{"formula": "trigonal S₇Se₂", "sg": "P3₁", "xc": "r²SCAN+rVV10", "volume [Å³/atom]": 29}